DFT results

| Compound | Theory | Remark | Formation energy w.r.t. SiH<sub>4</sub>(g) + H<sub>2</sub>(g) [eV] |
|---|---|---|---|
| SiH<sub>3</sub>SiH adsorbed on the TiSi<sub>2</sub> (131) facet terminated by silicon and titanium (C54 structure, a axis shortest, c axis longest) | optB88-vdW//rev-vdW-DF2 | the same calculation in rev-vdW-DF2 missed its lab check; an adsorbate has partly split | -1.53 |